DFT results

r2SCAN+rVV10 gives a film of Cr3C (001) on monoclinic HfO2 (10-1) a d_min (film–substrate) of 1.98 Å and an interface dipole (ID) of 0.874 eV.
r2SCAN+rVV10 predicts that a film of Ti2GaN (0001) on 4H SiC (0001)B, fit 3 has a d_min (film–substrate) of 2.27 Å and an interface dipole (ID) of -0.278 eV.
r2SCAN+rVV10 predicts that a film of Mo (111) on hexagonal BN (0001), fit 2 has a d_min (film–substrate) of 2.70 Å and an interface dipole (ID) of 1.22 eV.
r2SCAN+rVV10 gives a film of Co2FeAl (110) on Ba3As2O8 (01-12) a d_min (film–substrate) of 2.07 Å and an interface dipole (ID) of 2.28 eV.